Q: What does r²SCAN+rVV10 give for the reaction OH* + H2O2 → OOH* + H2O (surface group's replacement) on a-InGaZnO₄ (6.9 OH/nm²) (periodic cell with a 1.16 nm² cross section) (remark: not checked against measurements; a higher saddle may lie on the way; one patch of a glass that a learned potential made)?
A: The activation barrier (from the adsorbed state) is 0.66 eV, the transition-state energy (relative to the separated reactants) is -0.71 eV, the reverse barrier (from the adsorbed products) is 0.30 eV and the overall barrier (largest rise from any state to a later one, desorption included) is 1.38 eV.

Q: What does HSE06 give for an interstitial silver atom in monoclinic HfO₂ (charge +2, spin 1/2, about Ci symmetry, nucleus: Hf with 7 O at 2.04 to 2.22 Å, 2.99 Å from the atom with the most spin, mean of 2 alike)?
A: The net spin on the atom (in its Voronoi cell) is -0.006 electrons and the net d spin on the atom (in its PAW sphere) is -0.005 electrons.